{"formula": "aqueous species VO2(C2H5NO2)2(H2O)⁺", "case": "trigonal bipyramidal, singlet, ligand bound by 2 carboxyl O, protonated at amine N ×2; ligand, in any protonation state: glycinate", "xc": "ωB97M-V/SMD//B3LYP-D4 with 12 explicit outer waters", "total intrinsic atomic orbital charge on the outer waters [e]": 0.20}
{"formula": "short-circuited Mo(110)/Hf0.5Zr0.5O2(001)/Mo(110) capacitor with a polar Pca2_1 film", "case": "8 cation layers thick, ordered alloy, bcc Mo strained to match the film, abrupt single-domain model, polarization referenced to cubic fluorite, 1/2 O added per outermost cation at the top interface", "xc": "LDA on r²SCAN+rVV10 geometries", "remark": "not checked against measurements; such voltages were far off in lab checks, mostly with the wrong sign", "built-in voltage (top electron barrier minus bottom, at zero displacement field) [V]": -0.06}
{"formula": "β-Ga2O3", "case": "Se substituting for O, charge +1, spin 1/2, on the O site with 3 Ga at a mean 1.91 Å, about C1 symmetry, nucleus: Ga with 5 O at 1.91 to 2.07 Å and 1 Se at 2.51 Å, 2.51 Å from the atom with the most spin", "xc": "HSE06", "remark": "this charge is never the stable one; the isotropic part lacks core polarization", "isotropic ⁶⁹Ga hyperfine coupling a [MHz]": 31.8, "axial ⁶⁹Ga hyperfine coupling b (A∥ = a + 2b) [MHz]": 11.6}
{"formula": "hafnon (HfSiO4)", "case": "Bi substituting for Hf, μ_tot(q = +1) = 0 μB, μ_tot(q = 0) = 1 μB", "xc": "DD-r²SCAN", "remark": "such values missed their lab check", "vertical emission energy if radiative (electron capture at charge +1) [eV]": 4.83, "vertical photoionization energy (electron release from charge 0) [eV]": 7.12, "vertical emission energy if radiative (hole capture at charge 0) [eV]": 1.47, "vertical photoionization energy (hole release from charge +1) [eV]": 3.75}
{"formula": "ordered Ga0.875Al0.125As", "sg": "No. 216", "case": "P substituting for As, ordered alloy, 16e Wyckoff site, Al1Ga3 coordination, average bond length 2.45 Å, chemical potentials of the pure elements", "xc": "r²SCAN with HSE06 band edges", "remark": "not checked against measurements", "formation energy with Fermi level in mid gap [eV]": -0.13, "most stable charge with Fermi level in mid gap [e]": 0.00}
{"formula": "MgO", "sg": "Fm-3m", "case": "Ni on Mg's site, charge -1, spin 1/2, about D2h symmetry, nucleus: O with 5 Mg at 1.99 to 2.09 Å and 1 Ni at 2.23 Å, 2.23 Å from the atom with the most spin, mean of 2 alike", "xc": "HSE06", "net p spin on the atom (in its PAW sphere) [electrons]": 0.007}
{"formula": "non-crystalline HfO2 carrying 6.7 OH per nm² of surface", "case": "Hf atom (in C6H17HfN2O; bonded to O and 2 N, and to 3 O of the surface) of the adsorbed product of the step O-Hf(NEtMe)3* + H2O → O-Hf(NEtMe)2(OH)* + HNEtMe (earlier: Hf(NEtMe)4 binds at O-H and loses NEtMe as HNEtMe), adsorbed at an areal density of 0.84/nm²", "xc": "r²SCAN ΔSCF on r²SCAN+rVV10 geometries", "remark": "its lab check passed, but had no case like this; one small patch, and a learned potential made the glass; its calibration, in a metal, may not carry over; the product may have lower forms; less sure for a transition metal in a compound", "core-level Hf 4f7/2 binding energy (from the vacuum level of the adsorbate-free surface, calibrated to one measured line) [eV]": 19.92}
{"formula": "the reaction O2* → 2 O* on Ir(211) precovered with 1.6 (MeCp) per nm²", "case": "1.82 nm² cell", "xc": "optB88-vdW//rev-vdW-DF2", "remark": "the same calculation in rev-vdW-DF2 missed its lab check on clean surfaces' barriers; an adsorbed state may be short-lived; no saddle was found on the path", "energy of the proposed path's top above the adsorbed reactant [eV]": 0.00}
{"formula": "aqueous cleavage of the Si-O bond of Si(OH)3-OB(OH)3⁻ (a cluster model of borosilicate glass) by F⁻ with NH4⁺", "case": "3 additional explicit water molecules, 1 M preassociated etchant, associative pathway", "xc": "B3LYP-D4/C-PCM", "remark": "this method missed its lab check", "Gibbs energy rise at 25 °C (between the two points that set ωB97M-V's barrier) [kJ/mol]": 55.6}
{"formula": "clean GaN(10-10), with one Si atom in the nearest like top site that isn't bonded to the site", "case": "reaction NH3(g) → NH2* + H* (dissociative adsorption; NH2 goes to the Ga atom and H to the N atom) at two bonded surface atoms (bare Ga and bare N), 1.32 nm² cell", "xc": "r²SCAN+rVV10", "Bader charge of the reacting Ga atom at the transition state [e]": 1.68, "Bader charge of the reacting H atom at the transition state [e]": 0.50}
{"formula": "Cr at the Σ19 (116)[1-10] STGB in bcc Mo", "case": "A = 0.61 nm² per solute", "xc": "r2SCAN", "remark": "not checked against measurements", "free-surface segregation energy from a substitutional site in bulk Mo (negative if bound) (solute left where the cleavage finds it) [eV]": -0.81}
{"formula": "cubic InP", "sg": "No. 216", "case": "Si–vacancy complex (Si_In–V_In), charge -1, spin 1/2, about C1 symmetry, nucleus: P with 3 In at 2.55 to 2.56 Å, with the most spin", "xc": "HSE06", "remark": "the isotropic part lacks core polarization", "isotropic ³¹P hyperfine coupling a [MHz]": 322, "axial ³¹P hyperfine coupling b (A∥ = a + 2b) [MHz]": 236}
{"formula": "a-GaZnO (Ga:Zn = 2:1)", "case": "Ga atom (bonded to 4 O at 1.85 to 1.89 Å), defect-free, melt-quenched sample 8", "xc": "r2SCAN", "remark": "such values missed their lab check; a learned potential made the glass", "quadrupole coupling C_Q of ⁷¹Ga [MHz]": 13.7, "field-gradient asymmetry η": 0.39}
{"formula": "polar orthorhombic (Pca21) HfO2 with Al on 12.5% of the cation sites and compensating vacancies on 3.12% of the O sites", "case": "clamped to the polar phase's (111) plane at 0% biaxial strain, in its own lowest orientation, one quasi-random Hf28Al4O62 cell", "xc": "LDA", "remark": "not checked against measurements; a more distorted form of the stress-free polar phase is lower", "energy relative to the polar Pca21 film [meV per formula unit]": 0.0}
{"formula": "a-InGaO (In:Ga = 1:1)", "case": "O atom (bonded to 1 In and 3 Ga; 2.54 Å from the defect) at an O vacancy with one H 3.2 Å away (charge -1; as H on metal; the missing O was bonded to 3 In and 1 Ga; the metals nearest to the vacant site are Ga at 1.7 Å, In at 1.8 Å, In at 2.5 Å, Ga at 3.6 Å and Ga at 3.7 Å)", "xc": "LAK on r²SCAN geometries", "remark": "such values missed their lab check; a learned potential made the glass; metals trap two of the electrons, and in HSE06 such forms are almost never as stable as charge +1", "quadrupole coupling C_Q of ¹⁷O [MHz]": -3.33}
{"formula": "ZnSnO3 with an amorphous structure", "case": "reaction Sn-O + H2 → Sn-H + H-O of one molecule with one Sn-O bond, at one 1.96 Å bond picked for a low transition state, with the attacked Sn bonded to 5 O, and the leaving O to 2 Zn and 1 Sn at angles of 104° and 124° to the bond, with the molecule beside it, before it reacts", "xc": "r²SCAN+rVV10", "remark": "a learned potential made the glass", "Bader charge of the attacked Sn [e]": 2.48, "Bader charge of the leaving O [e]": -1.23, "Bader charge of the molecule's attacking H [e]": -0.09, "Bader charge of the transferred H [e]": 0.07}
{"formula": "diamond(111), with one H on each top C atom", "case": "ordered monolayer of the alkyne C10H18 (C-H* + R-C≡CH → C-CH=CHR*, R = octyl), 3.65 molecules per nm², 1 per cell", "xc": "optB88-vdW on rev-vdW-DF2 geometries", "remark": "this kind of calculation missed its lab check; such changes were mostly too negative", "change in work function on coating (the step in the vacuum level, with no band bending) [eV]": -0.42}
{"formula": "pristine (110) face of NiAl", "case": "ordered monolayer of the phosphonic acid C11H25O4P (R-PO(OH)2 → RPO3H* + ½ H2, R = 11-hydroxyundecyl), 4.33 molecules/nm², 1 per cell", "xc": "optB88-vdW on rev-vdW-DF2 geometries", "remark": "not checked against measurements; noisy by about 0.05 eV", "work function of the uncoated surface [eV]": 4.92}
{"formula": "wurtzite GaN", "sg": "P63mc", "case": "Ca on Ga's site next to Mn on Ga's site, charge +1, spin 1, about Cs symmetry, nucleus: Ga with 4 N at 1.92 to 2.03 Å, 3.2 Å from the atom with the most spin, mean of 2 alike", "xc": "r²SCAN on HSE06 geometries", "remark": "the isotropic part lacks core polarization; in a test radical the isotropic part was over 25% off the all-electron value", "isotropic ⁶⁹Ga hyperfine coupling a [MHz]": 29.3, "axial ⁶⁹Ga hyperfine coupling b (A∥ = a + 2b) [MHz]": 2.24}
{"formula": "aqueous cleavage of the Sn-O bond of Sn(OH)3-OSn(OH)2CH3 (a cluster model of a tin-oxo resist) by F⁻", "case": "3 additional explicit water molecules, 1 M etchant, alternative to the lowest pathway found, incoming group binds to the metal first", "xc": "r²SCAN-D4/SMD//B3LYP-D4", "remark": "this method missed its lab check; the metal has fewer neighbors than in many solids, so may react far more easily than its film; the metal may hold too few waters; ωB97M-V's barriers on metals are below measured ones; forms with a further bridge, which can be much lower, were left out", "Gibbs energy barrier at 25 °C (largest rise from the reactants or any minimum reached first) [kJ/mol]": 50.1}
{"formula": "HfO2 in the tetragonal P42/nmc structure with Li replacing 6.25% of the cations, charge-balanced by vacancies on 4.69% of the O sites", "case": "cell and ions relaxed to zero stress, single Hf30Li2O61 SQS cell", "xc": "PBEsol", "remark": "the same calculation in r2SCAN+rVV10 missed its lab check; the tetragonal cell is distorted, and is tetragonal only on average", "energy relative to the polar Pca21 phase [meV per formula unit]": -32.2}
{"formula": "surface reaction (CH3)2NNH2(ads) → N(CH3)2(ads) + NH2(ads) on PF3-covered Ru(0001) (2.9 PF3 per nm²)", "case": "simulation cell of 1.02 nm² in the surface plane", "xc": "optB88-vdW//rev-vdW-DF2", "remark": "the same calculation in rev-vdW-DF2 missed its lab check on clean surfaces' barriers", "activation barrier from the adsorbed reactant [eV]": 0.43, "energy of the transition state less that on the clean surface, both relative to the gas [eV]": -0.29}
{"formula": "aqueous-phase silicon–nitrogen bond hydrolysis assisted by H3PO4 in silicon nitride modeled as the Si(NHSiH3)2(NH2)-NHSiH3 cluster", "case": "microsolvated by 3 extra waters, 1 mol/L etchant, associative route", "xc": "PBE0-D3(BJ)/SMD//B3LYP-D4", "remark": "this method missed its lab check; the change with temperature is unreliable; another of the molecules may react from a side branch more easily; ωB97M-V's Si-N barriers are far below those from measured etch rates", "log10 of the Eyring rate per bond in s⁻¹ (80 °C, 1 mol/L of etchant)": 6.3}
{"formula": "the aqueous cleavage of the Ge-O bond of Ge(GeH3)2(OH)-OGeH3 (a cluster model of germanium's native oxide) by OH⁻", "case": "3 further explicit waters, etchant at 1 mol/L, associative path", "xc": "ωB97M-V/SMD//B3LYP-D4", "remark": "this method missed its lab check", "Gibbs energy of the reactant complex relative to the separated reactants (25 °C) [kJ/mol]": 14.5, "Gibbs energy of the first transition state relative to the separated reactants (Ge-O forms and H transfer, 25 °C) [kJ/mol]": 39.6, "Gibbs energy of the intermediate relative to the separated reactants (adduct, 25 °C) [kJ/mol]": 23.2, "Gibbs energy of the second transition state relative to the separated reactants (Ge-O breaks, 25 °C) [kJ/mol]": 32.1, "Gibbs energy of the product complex relative to the separated reactants (25 °C) [kJ/mol]": 16.3}